Simulation summary

optB88-vdW//r2SCAN+rVV10 gives the reaction O-H* + HfCp(NMe2)3 → O-Hf(C5H5)(NMe2)2* + HNMe2 (HfCp(NMe2)3 = (cyclopentadienyl)tris(dimethylamido)hafnium) at a full inhibitor layer of butylamine (bound by BuNH2 + OH* → C4H10N* + H2O; 4.2 per nm²), less one molecule per cell, on amorphous HfO2 with 6.7 OH/nm² (1.19 nm² of surface per supercell) (remark: not checked against measurements; a surface atom is drawn up, over an unknown barrier; one patch of a glass that a learned potential made; the separated products may be too high) a reaction energy (from the separated reactants to the separated products) of -0.34 eV.
r2SCAN+rVV10 predicts that AlN (wurtzite), Sc content 41.7% of cation sites ((0001) epitaxial film, +1% biaxial strain, alloy modeled by one Al28Sc20N48 SQS) (remark: not checked against measurements) has a lattice constant a of 3.341 Å and a lattice constant c of 4.889 Å.
r2SCAN+rVV10 gives NH3-adsorbed α-quartz SiO2 (0001) surface, 9.7 geminal silanol groups/nm² (molecular adsorption, coverage 0.70 nm⁻²) a net Bader charge on the adsorbate of 0.09 e and a vacuum level shift on adsorption of -0.57 eV.
ωB97M-V//ωB97X-D3(BJ) predicts that Cl⁺ fragment ion production via e⁻ + BCl(NH2) → B(NH2) + Cl⁺ + 2e⁻ in the gas phase (remark: not checked against measurements) has a thermochemical threshold energy at 0 K of 16.61 eV.
ωB97M(2) with measured sublimation enthalpies and rev-vdW-DF2's formation energy of the solid predicts that the reaction Ti(CH3)2Cp2(g) + 4 SiHCl3(g) + 4 H2(g) → TiSi2(s) + 2 SiCl4(g) + 6 C2H4(g) + 4 HCl(g) (remark: the same calculation in ωB97M-V missed its lab check) has a reaction enthalpy at 298 K of 3.96 eV.
transition-state theory on optB88-vdW//r2SCAN+rVV10 predicts that the reaction HfI4 → HfI3* + I* at a full inhibitor layer of aniline (bound by aniline → C6H6N* + ½ H2; 1.9 per nm²), less one molecule per cell, on bare Ru(0001) slab (1.57 nm² slab cell, gas phase at 10 Pa) (remark: not checked against measurements; other bonds change too; the product can fall back, so it assumes a further step that takes 1 s; with estimated vibrations) has a log10 of the net rate per site in s⁻¹, ignoring competing reactions (150 °C) of 0.4, a log10 of the net rate per site in s⁻¹, ignoring competing reactions (250 °C) of 0.5 and a log10 of the net rate per site in s⁻¹, ignoring competing reactions (350 °C) of 0.5.
HSE06 predicts that the chlorine interstitial (Cl_i) in monoclinic Ga2O3 (in the lowest-energy configuration along its migration path) (remark: a rival form or path lies close; not checked against measurements) has a relaxation volume (charge +1, Fermi level at the valence band top) of 19.8 Å³ and a relaxation volume (charge +1, Fermi level at the conduction band bottom) of 27.3 Å³.
PBEsol ΔSCF on r2SCAN+rVV10 geometries gives a C atom (bonded to 3 H and C; one of 4 alike) of intact adsorbed SiH3(NiPr2) on clean (110)-oriented RuAl surface (areal coverage of 1.00 per square nanometer) (remark: its lab check passed, but had no case like this; at best metastable, as a reacted form is lower; the hole is probably overscreened in this small cell) a core-level C 1s binding energy (from the Fermi level, calibrated to one measured line) of 284.82 eV.